Computed values

With rev-vdW-DF2//r2SCAN+rVV10, we obtain for the reaction Hf(NMe2)3* → Hf(NMe2)2* + NMe2* (further dissociation; following Hf(NMe2)4 → Hf(NMe2)3* + NMe2*; the grafted Hf is bonded to one N of the surface) on TiN(100) surface without adsorbates (surface cell area 1.16 nm²) (remark: not checked against measurements; its electronic state is in doubt; other bonds change too) a reverse barrier of 0.92 eV.
With ωB97M-V/C-PCM//B3LYP-D4 with no outer waters, we obtain for the ligand substitution [Co(H₂O)₆]²⁺ + H₂PO₂⁻ ⇄ [Co(H₂PO₂)(H₂O)₅]⁺ + H₂O in aqueous medium (ligand, in any protonation state: hypophosphite) (remark: the same calculation in ωB97M-V/SMD missed its lab check) a log10 of the binding constant at 25 °C of 10.3.
With r2SCAN+rVV10//rev-vdW-DF2, we obtain for the MoO(CH₃)Cl₃ + H → MoOCl₃ + CH₄ reaction with all species adsorbed on Mo(321) (remark: the same calculation in rev-vdW-DF2 missed its lab check; only an estimate, as no saddle converged; further bonds break past the saddle) an activation barrier from the separately adsorbed reactants of 0.93 eV.
Calculations on WSi₂ (I4/mmm, no. 139) (C11b structure, uniaxial tension along [101], all other stress components relaxed) with DFT (r2SCAN) yield a lowest phonon frequency (over a small supercell's wavevectors without the translations, negative if imaginary, at 7.5% tensile strain) of 2.83 THz and a lowest phonon frequency (over a small supercell's wavevectors without the translations, negative if imaginary, at 10% tensile strain) of 1.60 THz.
Calculations on the etch step F(g) → F (on the site's own Ge), with none of the surface's bonds parted (the first reaction of F• near the Ge-Ge back bond of (*Ge)2GeF2; once the site has reacted with 1 F2) on Si₀.₅Ge₀.₅(100)-(2×1) slab with every dimer atom bonded to a single F (surface unit cell of 1.22 nm²) with r2SCAN+rVV10 (remark: this method missed its lab check on barriers; a barrierless path may exist; another bond may react more easily; its electronic state is in doubt; one random arrangement of the alloy; semilocal DFT tends to lower or remove radicals' barriers; the etchant has already bound at the start; the saddle covers only part of the step; the saddle may be that of another motion) yield a reverse barrier of 0.29 eV.
Calculations on an O atom (bonded to 2 In, 1 Ga and 1 Zn at 1.88 to 2.36 Å) in amorphous In-Ga-Zn-O (In:Ga:Zn = 2:2:1) (quenched sample no. 5, free of defects) with DFT (r2SCAN) (remark: such values missed their lab check; a learned potential made the glass; the sign means little, as η is near 1) yield a quadrupole coupling C_Q of ¹⁷O of -2.21 MHz and a field-gradient asymmetry η of 0.95.
With RPBE//rev-vdW-DF2, we obtain for RuO(tmm) adsorbed on Ru(10-11) (tmm: trimethylenemethane) (remark: the same calculation in rev-vdW-DF2 missed its lab check) a formation energy (against Ru(s), CH4(g), H2O(g) and H2(g)) of 4.33 eV.
With r2SCAN+rVV10 with HSE06 band edges + a hydrogenic model with r2SCAN's band mass, we obtain for scandium on the tin site in alpha-SnO (under the most favourable growth conditions for the dopant, Δμ_Sc = -5.4 eV and Δμ_Sn = 0 eV relative to the elemental phases) (remark: an unsure finite-size correction; not checked against measurements) a formation energy with Fermi level at valence band top (charge 0) of 2.01 eV.
Calculations on (111) cleavage through a layer of substitutional Mg on Si sites in Si (Fd-3m, no. 227) (Mg coverage 1.95 atoms nm⁻² or 1 per 4 primitive 1×1 cells, no net cell charge, cleavage through a 2.36 Å interlayer gap) with r2SCAN+rVV10 on r2SCAN geometries (remark: not checked against measurements; may depend on the slab's thickness; less certain, as the guest may lift the face's reconstruction) yield a change in the relaxed work of separation per Mg atom (its segregation energy from the crystal to the new surface, negative if it embrittles) of -2.59 eV, a relative change in the relaxed work of separation (from the pure crystal's) of -24.5 % and a relaxed work of separation (both faces together) of 2.49 J/m².
Calculations on a vacancy of Hf in monoclinic HfO2 (P21/c) (net spin 1 μB at charge +1 and 0 μB at charge 0) with HISS (remark: the same atoms are lower as another defect; such values missed their lab check) yield a vertical emission energy if radiative (electron capture at charge +1) of 3.73 eV.
With PBEsol on r2SCAN geometries, we obtain for Sb_N at the (0001) I1 stacking fault in AlN (P6₃mc, no. 186) (charge state 0) (remark: not checked against measurements) a segregation energy (on the site nearest the fault plane, negative if bound) of -0.309 eV.
With r2SCAN + T-matrix and Boltzmann transport, we obtain for As on Ga's site in ZnInGaO4 (R3m) (ordered model, charge +2, no free-carrier scattering, 1e20 defects/cm³, averaged over directions) (remark: this method missed its lab check on dopants that give free carriers; the defect's scattering is probably a little low; the real, disordered material conducts heat much less well) a lattice thermal conductivity at 200 K of 37.3 W/(m K), a lattice thermal conductivity at 400 K of 16.0 W/(m K) and a lattice thermal conductivity at 600 K of 10.3 W/(m K).
Calculations on a Ga atom (neighbours O at 1.81, 1.84 and 1.86 Å; nearest metal Ga at 2.73 Å; 1.86 Å from the defect) with the most spin in its sphere at an O vacancy holding one H (charge 0; as H on metal; the missing O was bonded to 2 Ga and 1 Zn; nearest metals Ga at 1.8 Å, Ga at 2.0 Å, Zn at 2.4 Å, Ga at 3.1 Å and Ga at 3.1 Å) in amorphous oxide of Ga and Zn in the atomic ratio 5:1 with LAK on r2SCAN geometries (remark: not checked against measurements; a learned potential made the glass; the isotropic part lacks core polarization; this form is never the stable one in HSE06) yield an isotropic ⁶⁹Ga hyperfine coupling of 958 MHz, a principal ⁶⁹Ga hyperfine value (smallest in size) of 890 MHz, a principal ⁶⁹Ga hyperfine value (middle in size) of 894 MHz and a principal ⁶⁹Ga hyperfine value (largest in size) of 1091 MHz.
Calculations on a Zn atom (neighbours O at 1.93, 1.96, 2.02 and 2.19 Å; nearest metal In at 2.96 Å; 2.16 Å from the defect) at an O vacancy (charge +1; the missing O was bonded to 3 In and 1 Zn; nearest metals In at 2.1 Å, Zn at 2.2 Å, In at 2.2 Å, In at 2.6 Å and Ga at 3.3 Å) in amorphous In-Ga-Zn oxide (In:Ga:Zn = 2:1:1) with LAK on r2SCAN geometries (remark: not checked against measurements; a learned potential made the glass; it may ionize in a larger cell; the isotropic part lacks core polarization; this form is never the stable one in HSE06) yield an isotropic ⁶⁷Zn hyperfine coupling of 35.2 MHz, a principal ⁶⁷Zn hyperfine value (smallest in size) of 33.3 MHz, a principal ⁶⁷Zn hyperfine value (middle in size) of 33.7 MHz and a principal ⁶⁷Zn hyperfine value (largest in size) of 38.6 MHz.
With ωB97X-D3(BJ), we obtain for gaseous GaMe2(acac)⁺ (doublet, cation of: (acetylacetonato)dimethylgallium) a O-Ga-O angle of 98 degrees.
Calculations on gaseous Sc(NH2)2⁺ (singlet, cation of: diamidoscandium) with ωB97X-D3(BJ) yield a Sc-N distance (center to ligand) of 1.905 Å and a N-Sc-N angle of 112 degrees.
Calculations on gaseous TiCl4(OMe2) (name: tetrachloro(dimethyl ether)titanium) with ωB97M-V//ωB97X-D3(BJ) (remark: not checked against measurements) yield a vertical ionization energy of 10.79 eV, an adiabatic ionization energy of 9.70 eV, a vertical electron affinity of 2.39 eV and an adiabatic electron affinity of 2.97 eV.
Calculations on the gas-phase dissociation InMe2(AsH3)⁻ → InMe2⁻ + AsH3 with ωB97M-V//ωB97X-D3(BJ) (remark: not checked against measurements) yield a dissociation energy at 0 K of 0.14 eV.
Calculations on Hf3P (P42/n) with rev-vdW-DF2 (remark: not checked against measurements) yield a harmonic enthalpy of formation at 298 K (from solid Hf and black phosphorus) of -0.807 eV/atom.
With r2SCAN+rVV10, we obtain for Ca and Zr co-doped wurtzite AlN (16.7% and 16.7% of cation sites, respectively) ((0001) film, -2% biaxial strain, one Al₃₂Ca₈Zr₈N₄₈ SQS) (remark: this method missed its lab check) an optical permittivity perpendicular to c of 5.11 and an optical permittivity along c of 5.26.
With transition-state theory on ωB97M-V//r2SCAN+rVV10, we obtain for the reaction F* + HfCl4 → Cl* + HfFCl3 on amorphous Al2O3 with 7.2 F per nm² (1.11 nm² cell, gas at 10 Pa) (remark: r2SCAN+rVV10 missed its lab check on sticking probabilities; a higher saddle may lie on the way; a lower path may exist; includes a rearrangement of the surface; one patch of a glass that a learned potential made; other bonds change too; the saddle may be that of another motion; the slab has a lower form; with estimated vibrations) a Arrhenius activation energy of the reaction from the adsorbed state (250 °C) of 1.00 eV and a log10 of the rate constant of the reaction from the adsorbed state in s⁻¹ (250 °C) of 3.3.
Calculations on monoclinic P21/c HfO₂ doped with 50% Zr on the cation sites (σ = 0, single SQS configuration, Hf₁₆Zr₁₆O₆₄) with DFT (PBEsol) yield a shortest edge of the pseudocubic cell of 5.112 Å, a middle edge of the pseudocubic cell of 5.194 Å and a longest edge of the pseudocubic cell of 5.283 Å.
With r2SCAN + dilute-defect thermodynamics, we obtain for the silicon self-interstitial in ScSi (Cmcm, no. 63) (interstitial void site, not a split interstitial, lowest-energy configuration found) (remark: not checked against measurements) an effective (Arrhenius) formation energy at 300 °C (stoichiometric crystal) of 3.33 eV, an effective (Arrhenius) formation energy at 300 °C (0.2 at.% excess Sc) of 5.45 eV and an effective (Arrhenius) formation energy at 300 °C (0.2 at.% excess Si) of 1.84 eV.
With ωB97X-D3(BJ), we obtain for gaseous WF5(OtBu)⁻ (doublet, anion of: (tert-butoxo)pentafluorotungsten) a Hirshfeld charge on the W atom of 0.68 e, a least positive Hirshfeld charge on one F atom of -0.31 e, a most positive Hirshfeld charge on one F atom of -0.26 e, a Hirshfeld charge on the tert-butoxo ligand of -0.21 e, a Hirshfeld spin population on the W atom of 0.79 and a lowest Hirshfeld spin population on one F atom of 0.00.
With detailed balance with unit sticking on optB88-vdW//rev-vdW-DF2, we obtain for SiI₃CH₃/HfSi(210) (Si termination, lattice parameters b < c < a) (remark: the same calculation in rev-vdW-DF2 missed its lab check on binding energies; an adsorbate has partly split; some starts fell apart, so it may be short-lived) a log10 of the desorption rate constant in s⁻¹ (200 °C) of -8.2, a log10 of the desorption rate constant in s⁻¹ (300 °C) of -3.8 and a log10 of the desorption rate constant in s⁻¹ (400 °C) of -0.8.
With r2SCAN+rVV10, we obtain for a surface Zr atom (bonded to 5 N; 0.1 Å below the surface's top heavy atom; one of 13 alike) of clean (100)-oriented ZrN surface a shortest bond length Zr-N of 2.17 Å and a longest bond length Zr-N of 2.29 Å.
Calculations on *SiFN(CH₃)₂ → *SiN(CH₃)₂ + *F on CoSi₂(111) (Si-terminated) with rev-vdW-DF2 yield a Si-F distance in the transition state (breaking bond) of 2.19 Å, a magnitude of the transition state's imaginary frequency (rigid slab) of 146 cm-1, a net Bader charge on the adsorbate in the transition state of -0.30 e and a zero-point correction to the forward barrier of -0.04 eV.
With DFT (LDA), we obtain for rutile TiO₂ with 2 In_Ti and 2 Li_i per 8-f.u. cell (lowest in energy of the arrangements tried, relaxed to σ_ij = 0, C2 space group, indexed on the ideal rutile cell with a ≤ b) (remark: not checked against measurements; the cell is polar, so this may be a frozen ferroelectric's response; undoped rutile TiO2 comes out much too soft; includes local shifts around the defects) an ionic polarization from formal charges of 5.8 μC/cm².
With optB88-vdW//rev-vdW-DF2, we obtain for the reaction 1/2 [RhCl(PF3)2]2(g) + 1/2 Zn(C2H5)2(g) → Rh(s) + 1/2 ZnCl2(g) + 2 PF3(g) + 1/2 C2H4(g) + 1/2 C2H6(g) (remark: this method missed its lab check, putting depositions too far uphill) an electronic reaction energy of 0.35 eV, a reaction free energy with each gas at 1 bar (200 °C) of -1.62 eV, a reaction free energy with each gas at 1 bar (300 °C) of -1.99 eV and a reaction free energy with each gas at 1 bar (400 °C) of -2.36 eV.
Calculations on free-standing 2H-MoS₂ monolayer with Sn at the Mo site with dielectric-dependent range-separated hybrid r2SCAN (remark: such values missed their lab check) yield a transition level above valence band (-1/-2) of 2.39 eV, a transition level below conduction band (-1/-2) of 0.37 eV and a transition level relative to the vacuum level (-1/-2) of -4.27 eV.
Calculations on chlorine transfer from adsorbed SiClI to the Si-terminated (10-11) surface of hexagonal MoSi₂ to form adsorbed SiI with harmonic transition-state theory on rev-vdW-DF2 (remark: this method missed its lab check on barriers) yield a log10 of the backward rate constant in s⁻¹ (300 °C, per site at unit coverages) of 6.5.
With DFT (r2SCAN), we obtain for oxygen interstitial at the coincident-site interface joining B20 CoSi(001) to the N-terminated TiN(111) face (1 solute per 1.15 nm², 6:15 surface unit cell match, twist angle 0°, TiN strain 1.5% and -2.4%) (remark: not checked against measurements; an idealized interface, with no sites tried inside the TiN; may not be fully relaxed; the host has moments that may be an artifact; the interface was relaxed in a higher electronic state) a free-surface segregation energy from an interstitial site in bulk CoSi (negative if bound) (solute on the TiN fracture surface) of -1.94 eV.